First-principles data

Formula & Case & Method & Remark & Result \\
\hline
gas-phase reaction WOCl4(NHMe2) → WOCl4 + HNMe2 & - & a collision-limit estimate on r²SCAN-D4//PBE0-D3(BJ) & not checked against measurements & log10 of the upper-bound first-order rate constant (s⁻¹) in the high-pressure limit at 200 °C 8.5; log10 of the upper-bound first-order rate constant (s⁻¹) in the high-pressure limit at 300 °C 10.3; log10 of the upper-bound first-order rate constant (s⁻¹) in the high-pressure limit at 400 °C 11.5 \\
gas-phase reaction SeH(NiPr2) → SeH + NiPr2 & - & a collision-limit estimate on ωB97M(2)//PBE0-D3(BJ) & not checked against measurements & log10 of the upper-bound first-order rate constant (s⁻¹) in the high-pressure limit at 200 °C -3.5; log10 of the upper-bound first-order rate constant (s⁻¹) in the high-pressure limit at 300 °C 0.3; log10 of the upper-bound first-order rate constant (s⁻¹) in the high-pressure limit at 400 °C 2.9 \\
gas-phase reaction Sb(OSiMe3)3 → Sb(OSiMe3)2 + OSiMe3 & - & a collision-limit estimate on ωB97M(2)//PBE0-D3(BJ) & not checked against measurements & log10 of the upper-bound first-order rate constant (s⁻¹) in the high-pressure limit at 200 °C -24.0; log10 of the upper-bound first-order rate constant (s⁻¹) in the high-pressure limit at 300 °C -16.1; log10 of the upper-bound first-order rate constant (s⁻¹) in the high-pressure limit at 400 °C -10.6 \\
gas-phase reaction PH2I → PH2 + I & - & a collision-limit estimate on r²SCAN-D4//PBE0-D3(BJ) & not checked against measurements & log10 of the upper-bound first-order rate constant (s⁻¹) in the high-pressure limit at 200 °C -6.4; log10 of the upper-bound first-order rate constant (s⁻¹) in the high-pressure limit at 300 °C -2.5; log10 of the upper-bound first-order rate constant (s⁻¹) in the high-pressure limit at 400 °C 0.2 \\
gas-phase reaction TiCpBr3 → TiCpBr2 + Br & - & a collision-limit estimate on PBE0-D3(BJ) & not checked against measurements & log10 of the upper-bound first-order rate constant (s⁻¹) in the high-pressure limit at 200 °C -14.0; log10 of the upper-bound first-order rate constant (s⁻¹) in the high-pressure limit at 300 °C -8.7; log10 of the upper-bound first-order rate constant (s⁻¹) in the high-pressure limit at 400 °C -4.9 \\
the gas-phase reaction Mo(C2H4)(CO)5 → Mo(CO)5 + C2H4 & - & a collision-limit estimate on CCSD(T)//PBE0-D3(BJ) & not checked against measurements & log10 of the upper-bound first-order rate constant (s⁻¹) in the high-pressure limit at 200 °C 4.7; log10 of the upper-bound first-order rate constant (s⁻¹) in the high-pressure limit at 300 °C 7.0; log10 of the upper-bound first-order rate constant (s⁻¹) in the high-pressure limit at 400 °C 8.6 \\
gas-phase reaction [Mg(OiPr)2]2 → 2 Mg(OiPr)2 & - & a collision-limit estimate on r²SCAN-D4//PBE0-D3(BJ) & not checked against measurements & log10 of the upper-bound first-order rate constant (s⁻¹) in the high-pressure limit at 200 °C -11.7; log10 of the upper-bound first-order rate constant (s⁻¹) in the high-pressure limit at 300 °C -6.0; log10 of the upper-bound first-order rate constant (s⁻¹) in the high-pressure limit at 400 °C -2.0 \\
gas-phase reaction RuCpH(CO)2 → RuCp(CO)2 + H & - & a collision-limit estimate on CCSD(T)//PBE0-D3(BJ) & not checked against measurements & log10 of the upper-bound first-order rate constant (s⁻¹) in the high-pressure limit at 200 °C -18.6; log10 of the upper-bound first-order rate constant (s⁻¹) in the high-pressure limit at 300 °C -12.4; log10 of the upper-bound first-order rate constant (s⁻¹) in the high-pressure limit at 400 °C -8.1 \\
the gas-phase reaction Hf(MeCp)Et3 → Hf(MeCp)Et2 + Et & - & a collision-limit estimate on ωB97M(2)//PBE0-D3(BJ) & not checked against measurements & log10 of the upper-bound first-order rate constant (s⁻¹) in the high-pressure limit at 200 °C -14.2; log10 of the upper-bound first-order rate constant (s⁻¹) in the high-pressure limit at 300 °C -8.2; log10 of the upper-bound first-order rate constant (s⁻¹) in the high-pressure limit at 400 °C -4.1 \\
gas-phase reaction GaCl2(OCH2CF3) → GaCl2 + OCH2CF3 & - & a collision-limit estimate on ωB97M-V//PBE0-D3(BJ) & not checked against measurements & log10 of the upper-bound first-order rate constant (s⁻¹) in the high-pressure limit at 200 °C -20.3; log10 of the upper-bound first-order rate constant (s⁻¹) in the high-pressure limit at 300 °C -13.3; log10 of the upper-bound first-order rate constant (s⁻¹) in the high-pressure limit at 400 °C -8.4 \\
gas-phase reaction Ir(acac)(chd) → Ir(chd) + acac & acac: acetylacetonato, chd: 1,3-cyclohexadiene & a collision-limit estimate on r²SCAN-D4//PBE0-D3(BJ) & not checked against measurements & log10 of the upper-bound first-order rate constant (s⁻¹) in the high-pressure limit at 200 °C -32.9; log10 of the upper-bound first-order rate constant (s⁻¹) in the high-pressure limit at 300 °C -23.4; log10 of the upper-bound first-order rate constant (s⁻¹) in the high-pressure limit at 400 °C -16.7 \\
the gas-phase reaction TiCl3(NHMe) → TiCl3 + NHMe & - & a collision-limit estimate on PBE0-D3(BJ) & not checked against measurements & log10 of the upper-bound first-order rate constant (s⁻¹) in the high-pressure limit at 200 °C -14.8; log10 of the upper-bound first-order rate constant (s⁻¹) in the high-pressure limit at 300 °C -9.0; log10 of the upper-bound first-order rate constant (s⁻¹) in the high-pressure limit at 400 °C -4.9 \\
gas-phase reaction AsF3 → AsF2 + F & - & a collision-limit estimate on r²SCAN-D4//PBE0-D3(BJ) & not checked against measurements & log10 of the upper-bound first-order rate constant (s⁻¹) in the high-pressure limit at 200 °C -35.8; log10 of the upper-bound first-order rate constant (s⁻¹) in the high-pressure limit at 300 °C -26.5; log10 of the upper-bound first-order rate constant (s⁻¹) in the high-pressure limit at 400 °C -20.0 \\
the gas-phase reaction Hf(NH2)(OMe)3 → Hf(NH2)(OMe)2 + OMe & - & a collision-limit estimate on PBE0-D3(BJ) & not checked against measurements & log10 of the upper-bound first-order rate constant (s⁻¹) in the high-pressure limit at 200 °C -32.3; log10 of the upper-bound first-order rate constant (s⁻¹) in the high-pressure limit at 300 °C -23.3; log10 of the upper-bound first-order rate constant (s⁻¹) in the high-pressure limit at 400 °C -17.0 \\
gas-phase reaction InH2Ph → InH2 + Ph & - & a collision-limit estimate on ωB97M-V//PBE0-D3(BJ) & not checked against measurements & log10 of the upper-bound first-order rate constant (s⁻¹) in the high-pressure limit at 200 °C -16.7; log10 of the upper-bound first-order rate constant (s⁻¹) in the high-pressure limit at 300 °C -10.6; log10 of the upper-bound first-order rate constant (s⁻¹) in the high-pressure limit at 400 °C -6.4 \\
the gas-phase reaction Zr(NEtMe)(OMe)3 → Zr(OMe)3 + NEtMe & - & a collision-limit estimate on r²SCAN-D4//PBE0-D3(BJ) & not checked against measurements & log10 of the upper-bound first-order rate constant (s⁻¹) in the high-pressure limit at 200 °C -15.9; log10 of the upper-bound first-order rate constant (s⁻¹) in the high-pressure limit at 300 °C -9.5; log10 of the upper-bound first-order rate constant (s⁻¹) in the high-pressure limit at 400 °C -5.0 \\
the gas-phase reaction Ti(NH2)4 → Ti(NH2)3 + NH2 & - & a collision-limit estimate on r²SCAN-D4//PBE0-D3(BJ) & not checked against measurements & log10 of the upper-bound first-order rate constant (s⁻¹) in the high-pressure limit at 200 °C -20.9; log10 of the upper-bound first-order rate constant (s⁻¹) in the high-pressure limit at 300 °C -14.1; log10 of the upper-bound first-order rate constant (s⁻¹) in the high-pressure limit at 400 °C -9.3 \\
gas-phase reaction SiF3(Me-amd) → SiF2(Me-amd) + F & Me-amd: N,N'-dimethylacetamidinato & a collision-limit estimate on r²SCAN-D4//PBE0-D3(BJ) & not checked against measurements & log10 of the upper-bound first-order rate constant (s⁻¹) in the high-pressure limit at 200 °C -54.1; log10 of the upper-bound first-order rate constant (s⁻¹) in the high-pressure limit at 300 °C -41.5; log10 of the upper-bound first-order rate constant (s⁻¹) in the high-pressure limit at 400 °C -32.7 \\
the gas-phase reaction GaEt3(NCMe) → GaEt3 + MeCN & NCMe: acetonitrile & a collision-limit estimate on CCSD(T)//PBE0-D3(BJ) & not checked against measurements & log10 of the upper-bound first-order rate constant (s⁻¹) in the high-pressure limit at 200 °C 11.9; log10 of the upper-bound first-order rate constant (s⁻¹) in the high-pressure limit at 300 °C 12.8 \\
gas-phase reaction RuF6 → RuF5 + F & - & a collision-limit estimate on CCSD(T)//PBE0-D3(BJ) & not checked against measurements & log10 of the upper-bound first-order rate constant (s⁻¹) in the high-pressure limit at 200 °C 0.7; log10 of the upper-bound first-order rate constant (s⁻¹) in the high-pressure limit at 300 °C 3.6; log10 of the upper-bound first-order rate constant (s⁻¹) in the high-pressure limit at 400 °C 5.7 \\
gas-phase reaction SnCl2(OiPr)2 → SnCl(OiPr)2 + Cl & - & a collision-limit estimate on ωB97M-V//PBE0-D3(BJ) & not checked against measurements & log10 of the upper-bound first-order rate constant (s⁻¹) in the high-pressure limit at 200 °C -22.3; log10 of the upper-bound first-order rate constant (s⁻¹) in the high-pressure limit at 300 °C -15.3; log10 of the upper-bound first-order rate constant (s⁻¹) in the high-pressure limit at 400 °C -10.4 \\
gas-phase reaction ZnH → Zn + H & - & a collision-limit estimate on ωB97M(2)//PBE0-D3(BJ) & not checked against measurements & log10 of the upper-bound first-order rate constant (s⁻¹) in the high-pressure limit at 200 °C 4.3; log10 of the upper-bound first-order rate constant (s⁻¹) in the high-pressure limit at 300 °C 6.0; log10 of the upper-bound first-order rate constant (s⁻¹) in the high-pressure limit at 400 °C 7.3 \\
the gas-phase reaction PEt → P + Et & - & a collision-limit estimate on PBE0-D3(BJ) & not checked against measurements & log10 of the upper-bound first-order rate constant (s⁻¹) in the high-pressure limit at 200 °C -12.1; log10 of the upper-bound first-order rate constant (s⁻¹) in the high-pressure limit at 300 °C -7.1; log10 of the upper-bound first-order rate constant (s⁻¹) in the high-pressure limit at 400 °C -3.5 \\
gas-phase reaction ZrCl3(dmp) → ZrCl3 + dmp & dmp: 3-dimethylaminopropyl & a collision-limit estimate on CCSD(T)//PBE0-D3(BJ) & not checked against measurements & log10 of the upper-bound first-order rate constant (s⁻¹) in the high-pressure limit at 200 °C -20.5; log10 of the upper-bound first-order rate constant (s⁻¹) in the high-pressure limit at 300 °C -13.3; log10 of the upper-bound first-order rate constant (s⁻¹) in the high-pressure limit at 400 °C -8.3 \\
the gas-phase reaction In(iPr)Cl2 → InCl2 + iPr & - & a collision-limit estimate on ωB97M-V//PBE0-D3(BJ) & not checked against measurements & log10 of the upper-bound first-order rate constant (s⁻¹) in the high-pressure limit at 200 °C -5.8; log10 of the upper-bound first-order rate constant (s⁻¹) in the high-pressure limit at 300 °C -1.4; log10 of the upper-bound first-order rate constant (s⁻¹) in the high-pressure limit at 400 °C 1.7 \\
gas-phase reaction LaCp2(OiPr) → LaCp2 + OiPr & - & a collision-limit estimate on ωB97M-V//PBE0-D3(BJ) & not checked against measurements & log10 of the upper-bound first-order rate constant (s⁻¹) in the high-pressure limit at 200 °C -35.8; log10 of the upper-bound first-order rate constant (s⁻¹) in the high-pressure limit at 300 °C -26.4; log10 of the upper-bound first-order rate constant (s⁻¹) in the high-pressure limit at 400 °C -19.8 \\
the gas-phase reaction Zr(NMe2)3(acac) → Zr(NMe2)2(acac) + NMe2 & acac: acetylacetonato & a collision-limit estimate on ωB97M-V//PBE0-D3(BJ) & not checked against measurements & log10 of the upper-bound first-order rate constant (s⁻¹) in the high-pressure limit at 200 °C -13.7; log10 of the upper-bound first-order rate constant (s⁻¹) in the high-pressure limit at 300 °C -7.8; log10 of the upper-bound first-order rate constant (s⁻¹) in the high-pressure limit at 400 °C -3.6 \\
gas-phase reaction AsMe2(hmds) → AsMe2 + hmds & hmds: bis(trimethylsilyl)amido & a collision-limit estimate on ωB97M(2)//PBE0-D3(BJ) & not checked against measurements & log10 of the upper-bound first-order rate constant (s⁻¹) in the high-pressure limit at 200 °C -12.4; log10 of the upper-bound first-order rate constant (s⁻¹) in the high-pressure limit at 300 °C -6.6; log10 of the upper-bound first-order rate constant (s⁻¹) in the high-pressure limit at 400 °C -2.6 \\
gas-phase reaction AlH → Al + H & - & a collision-limit estimate on CCSD(T)//PBE0-D3(BJ) & not checked against measurements & log10 of the upper-bound first-order rate constant (s⁻¹) in the high-pressure limit at 200 °C -17.8; log10 of the upper-bound first-order rate constant (s⁻¹) in the high-pressure limit at 300 °C -12.0; log10 of the upper-bound first-order rate constant (s⁻¹) in the high-pressure limit at 400 °C -7.9 \\
gas-phase reaction AgCl(C2Me2) → AgCl + butyne & C2Me2: 2-butyne, butyne: 2-butyne & a collision-limit estimate on ωB97M(2)//PBE0-D3(BJ) & not checked against measurements & log10 of the upper-bound first-order rate constant (s⁻¹) in the high-pressure limit at 200 °C 3.8; log10 of the upper-bound first-order rate constant (s⁻¹) in the high-pressure limit at 300 °C 6.1; log10 of the upper-bound first-order rate constant (s⁻¹) in the high-pressure limit at 400 °C 7.7 \\
gas-phase reaction Ga(tfac) → Ga + tfac & tfac: trifluoroacetylacetonato & a collision-limit estimate on r²SCAN-D4//PBE0-D3(BJ) & not checked against measurements & log10 of the upper-bound first-order rate constant (s⁻¹) in the high-pressure limit at 200 °C -30.1; log10 of the upper-bound first-order rate constant (s⁻¹) in the high-pressure limit at 300 °C -21.8; log10 of the upper-bound first-order rate constant (s⁻¹) in the high-pressure limit at 400 °C -16.0 \\
gas-phase reaction Ti(C5Me5)F3 → Ti(C5Me5)F2 + F & - & a collision-limit estimate on ωB97M-V//PBE0-D3(BJ) & not checked against measurements & log10 of the upper-bound first-order rate constant (s⁻¹) in the high-pressure limit at 200 °C -40.4; log10 of the upper-bound first-order rate constant (s⁻¹) in the high-pressure limit at 300 °C -30.3; log10 of the upper-bound first-order rate constant (s⁻¹) in the high-pressure limit at 400 °C -23.3 \\